Simulation summary

## Hg1 In1 P1 Se1 (Pmn2_1)
DFT (r2SCAN) results
net spin moment: 0.00 μB per atom

## Ga7 Li3 N8 (Pmc2_1)
DFT (r2SCAN) results
mass per unit volume: 5.27 g/cm³
decomposition energy (negative if stable): 68 meV atom⁻¹
cohesive energy: 4.08 eV/atom

## Ag11V12O36 (Cm)
DFT (r2SCAN) results
ΔH_f: -1.86 eV/atom

## Mn1 Zn4 Zr1 (F-43m), (210)-oriented surface
DFT (r2SCAN) results
γ_surf: 1.40 J m-2

## Bi1 Na1 S2 (C2/c)
r2SCAN+rVV10 results
volume: 23.4 A^3/atom

## Al1 Cr1 O6 V2 (Ibca)
hybrid DFT (HSE06) results
computed band-gap energy: 2.70 eV

## Bi1 O6 Pb2 V1 (Cmc2_1), (110)-oriented surface
DFT (r2SCAN) results
ionisation energy: 6.09 eV

## Cd1 Cu5 H4 O24 Si8 (P-1)
r2SCAN+U+rVV10 results
E_exf per unit area: 15.3 meV/Å²
exfoliation energy E_exf (dispersion term omitted): 2.8 meV/Å²

## Cs1 Hf1 S6 Sc3 (P2_1/m)
DFT (r2SCAN) results
surface energy of the most stable facet and termination: 0.20 J m-2
electron work function for the energetically most favorable surface orientation and termination: 0.77 eV

## Cd2 S4 Si1 (Fd-3m)
r2SCAN+rVV10 results
volume: 20.4 A^3/atom

## C1 Co1 Sc1 (P4_2/mmc)
DFT (r2SCAN) results
max. atomic moment: 1.24 Bohr magnetons
J_s: 0.00 T
absolute spin polarisation at the Fermi level: 0.00 %
magnetic energy difference ΔE = E_other − E_FM (lowest-energy other order): -46.3 meV per magnetic atom

## Al8 F48 Na1 Rb2 Sc7 (R-3m)
DFT (r2SCAN) results
mass per unit volume: 2.96 g/cm³
decomposition energy (negative if stable): 48 meV atom⁻¹
cohesive energy: 5.46 eV/atom

## Mo1 N8 Ta7 (Imm2), H in an interstitial position
DFT (r2SCAN) results
E_b of one added H atom: -1.44 eV
volume change on inserting one H atom: 2.8 Å³
Δμ_tot of the cell upon incorporation of a single H atom: 0.00 Bohr magnetons

## Cu16 La7 O32 Pb1 (P1)
hybrid DFT (HSE06) results
volume: 11.8 A^3/atom

## Mg3 N2 O6 Sn3 (R-3m)
hybrid DFT (HSE06) results
ΔH_f: -1.67 eV/atom

## Al4 Se11 Si2 Te3 Tl8 (P1)
r2SCAN+rVV10 results
volume: 29.7 A^3/atom

## Li3CuGa2Al2Ge8N16 (P1), (01-1) surface
DFT (r2SCAN) results
remark: may be polar
γ_surf: 1.80 J m-2

## Li5 Mo7 N12 (Cmc2_1), neutral missing N atom
DFT (r2SCAN) results
total magnetic moment difference (cell with one vacancy minus perfect cell): 0.00 Bohr magnetons

## triclinic NiV2O6, (110)-oriented surface
r2SCAN+U results
γ_surf: 0.56 J m-2

## Al1 O6 Y3 (R-3), (10-11)-oriented surface
DFT (r2SCAN) results
γ_surf: 1.40 J m-2

## Al2 N4 Si1 Zn1 (Pc)
DD-r2SCANH with spin-orbit coupling results
offset of the lowest direct gap above the band gap computed with DD-r²SCANH: 0.00 eV

## Bi4 In4 Sn1 (I4/m), (130)-oriented surface
r2SCAN+rVV10 results
workfunction: 4.15 eV

## K2 O6 Pb1 Ti2 (I4/mmm), H in an interstitial position
the study of a defect in DD-RSH-CAM (on r2SCAN+rVV10's structures) results
interstitial H donor level below the CBM (DD-RSH-CAM): 1.26 eV
defect acceptor level above the VBM (DD-RSH-CAM): 2.66 eV
depth of the deepest CTL from the closest band edge (DD-RSH-CAM functional): 1.26 eV

## Mo15 Ru1 W16 (Immm)
DFT (r2SCAN) results
mass per unit volume: 14.80 g/cm³
decomposition energy (negative if stable): 33 meV atom⁻¹
cohesive energy: 6.80 eV/atom
DOS at the Fermi level: 0.62 per eV per atom